{"formula": "CsKIn₂O₂", "sg": "Cm", "xc": "MACE-MPA-0 (machine-learned potential)", "GH [GPa]": 7.82, "modulus of elasticity (Hill average) [GPa]": 19.83, "Poisson's ratio from the Hill-averaged bulk and shear moduli": 0.268, "polycrystalline longitudinal sound velocity [km/s]": 2.383, "polycrystalline shear wave velocity [km/s]": 1.341, "Debye temperature from elastic wave velocities [K]": 147.0}